DFT-PBEsol predicts that neutral v_Am in americium(IV) oxide (AmO2) in #225 (24-atom simulation cell) has a mean outward shift of the defect site's first shell of neighbours of 0.257 Å and a largest shift of a host atom of 0.257 Å.

DFT-HSE06 gives KGaSe2(001) surface in #15 (t_film = 5.4 Å) a computed smallest direct gap of 3.510 eV.